With PBEsol on r2SCAN+rVV10 geometries, we obtain for a ferroelectric Pca2_1 Hf0.5Zr0.5O2(001) film sandwiched between Mo(110) electrodes under short-circuit conditions (abrupt single-domain model, ordered alloy of 8 cation layers, bcc Mo coherently strained to the film, cubic fluorite as the polarization reference, full La substitution of the terminal cations and 1/2 O vacancies per terminal cation at the top interface, polarized downward) (remark: not checked against measurements) an out-of-plane electric field in the film (negative if it opposes the polarization) of -4.4 MV/cm.

With RPBE on r2SCAN+rVV10 geometries, we obtain for a P4mm PbTiO3(001) ferroelectric capacitor with SrO-terminated SrRuO3(001) top and bottom electrodes in short circuit (17 cation planes thick, ending in TiO2, cubic perovskite SrRuO3 strained to fit the film, abrupt single-domain model, with Sn in place of all the outermost cations at its top interface, polarized away from the top interface) (remark: not checked against measurements; sensitive to spin; carriers spilled into the film in r2SCAN+rVV10, so barriers and fields reflect a pinned band edge, not the interface) an out-of-plane electric field in the film (negative if it opposes the polarization) of -4.0 MV/cm.

Calculations on a wurtzite AlN (0001) film sandwiched between short-circuited NbO2-terminated SrNbO3(001) electrodes (8-cation-plane slab, perovskite SrNbO3 (cubic phase) strained in plane to fit the ferroelectric, abrupt interfaces, no domain walls) with RPBE on r2SCAN+rVV10 geometries (remark: not checked against measurements; the electrode is strained by up to 5.7%; an electrode reconstructed) yield an out-of-plane electric field in the film (negative if it opposes the polarization) of -2.1 MV/cm.

With LDA on r2SCAN+rVV10 geometries, we obtain for (0001)-oriented wurtzite Al0.67Sc0.33N between short-circuited nitrogen-terminated TiN(111) electrodes (8-cation-plane alloy slab with ordered zigzag chains of the minor cation, TiN in the NaCl structure epitaxially strained to the slab, atomically abrupt contacts, no domain walls) (remark: not checked against measurements; the electrode is strained by up to 5.6%) an out-of-plane electric field in the film (negative if it opposes the polarization) of 0.1 MV/cm.

With self-consistent HSE06 on r2SCAN+rVV10 geometries, we obtain for a slab of hexagonal wurtzite AlN(0001) in contact on both sides with the Zr-terminated surface of short-circuited ZrB2(0001) electrodes (idealized single-domain stack with sharp interfaces, film of 8 cation planes, its in-plane lattice imposed on ZrB2 (AlB2 prototype)) (remark: not checked against measurements; a hybrid is unreliable in the metal) an out-of-plane electric field in the film (negative if it opposes the polarization) of 13.0 MV/cm.

Calculations on a tetragonal P4mm PbTiO3(001) ferroelectric capacitor with Pt(001) electrodes under short-circuit boundary conditions (17 cation layers, TiO2-terminated, -2% biaxial strain, fcc Pt strained to match the film, abrupt interfaces, single domain) with LDA on r2SCAN+rVV10 geometries (remark: not checked against measurements) yield an out-of-plane electric field in the film (negative if it opposes the polarization) of 0.7 MV/cm.

Calculations on a shorted capacitor of polar (Pca21) Hf0.5Zr0.5O2 (111) between Ru(0001) electrodes (6 cation planes thick, ordered alloy, hcp Ru strained to fit the film, abrupt single-domain model, polarization counted from cubic fluorite, with Al in place of all the outermost cations and 1/2 O removed for each outermost cation at its top interface, polarized toward the top interface) with TASK on r2SCAN+rVV10 geometries (remark: not checked against measurements) yield an out-of-plane electric field in the film (negative if it opposes the polarization) of 0.0 MV/cm.

Calculations on a Hf0.5Zr0.5O2(100) thin-film capacitor (tetragonal P42/nmc phase, W(110) electrodes, short-circuited) (8 cation planes thick, ordered alloy, clamped to the polar phase's lattice, pseudocubic indices, fourfold axis in the plane along the polar phase's long axis, bcc W strained to fit the film, abrupt single-domain model) with LDA on r2SCAN+rVV10 geometries (remark: not checked against measurements) yield an out-of-plane electric field in the film (magnitude) of 0.1 MV/cm.

Calculations on the Ir(111)/wz-GaN(0001)/Ir(111) heterostructure under short-circuit conditions (tFE = 8 cation layers, Ir (FCC) strained to match the FE, single domain, abrupt metal/FE interfaces) with r2SCAN+rVV10 (remark: not checked against measurements) yield an out-of-plane electric field in the film (negative if it opposes the polarization) of 3.1 MV/cm.

Calculations on the Al(111)/wz-Al0.67Sc0.33N(0001)/Al(111) heterostructure under short-circuit conditions (8 cation planes thick, ordered alloy with zigzag chains of the rarer cation, fcc Al strained to fit the film, abrupt single-domain model, with 1 N removed and 1 O added for each outermost cation at its top interface, polarized toward the top interface) with RPBE on r2SCAN+rVV10 geometries (remark: not checked against measurements; an electrode reconstructed; carriers spilled into the film in r2SCAN+rVV10, so barriers and fields reflect a pinned band edge, not the interface) yield an out-of-plane electric field in the film (negative if it opposes the polarization) of -6.0 MV/cm.

Calculations on a shorted capacitor of polar (Pca21) HfO2 (001) between Ta-ended TaC(111) electrodes (8 cation planes thick, rock-salt TaC strained to fit the film, abrupt single-domain model, polarization counted from cubic fluorite) with TASK on r2SCAN+rVV10 geometries (remark: not checked against measurements) yield an out-of-plane electric field in the film (negative if it opposes the polarization) of 3.7 MV/cm.

With TASK on r2SCAN+rVV10 geometries, we obtain for the Pt(111)/wz-Al0.67Sc0.33N(0001)/Pt(111) heterostructure under short-circuit conditions (8 cation planes thick, ordered alloy with zigzag chains of the rarer cation, fcc Pt strained to fit the film, abrupt single-domain model, with Si in place of all the outermost cations at its top interface, polarized toward the top interface) (remark: not checked against measurements; an electrode reconstructed) an out-of-plane electric field in the film (negative if it opposes the polarization) of 4.2 MV/cm.

With PBEsol on r2SCAN+rVV10 geometries, we obtain for a shorted HfO2-based FeCAP (Pca21 phase, (111) orientation) with NiSi2(111) electrodes terminated by silicon (tFE = 6 cation layers, NiSi2 (fluorite type) strained to match the FE, single domain, abrupt electrode/FE interfaces, P = 0 for cubic fluorite) (remark: not checked against measurements; the electrode is strained by up to 6.5%) an out-of-plane electric field in the film (negative if it opposes the polarization) of 2.8 MV/cm.

With r2SCAN+rVV10, we obtain for a tetragonal P4mm PbTiO3(001) ferroelectric capacitor with Pd(001) electrodes under short-circuit boundary conditions (16 cation planes thick, ending in TiO2 below and PbO above, fcc Pd strained to fit the film, abrupt single-domain model, polarized away from the top interface) (remark: not checked against measurements; carriers spilled into the film in r2SCAN+rVV10, so barriers and fields reflect a pinned band edge, not the interface) an out-of-plane electric field in the film (negative if it opposes the polarization) of -4.8 MV/cm.

With PBEsol on r2SCAN+rVV10 geometries, we obtain for a shorted capacitor of tetragonal (P4mm) BaTiO3 (001) between Pt(001) electrodes (21 cation planes thick, ending in TiO2, fcc Pt strained to fit the film, abrupt single-domain model) (remark: not checked against measurements; carriers spilled into the film in r2SCAN+rVV10, so barriers and fields reflect a pinned band edge, not the interface) an out-of-plane electric field in the film (negative if it opposes the polarization) of -1.3 MV/cm.

Calculations on the Mo(110)/wz-GaN(0001)/Mo(110) heterostructure under short-circuit conditions (tFE = 8 cation layers, Mo (bcc) strained to the FE, abrupt interfaces, single domain) with LDA on r2SCAN+rVV10 geometries (remark: not checked against measurements; a band edge is near the Fermi level in r2SCAN+rVV10, so carriers may spill into the film) yield an out-of-plane electric field in the film (negative if it opposes the polarization) of 5.8 MV/cm.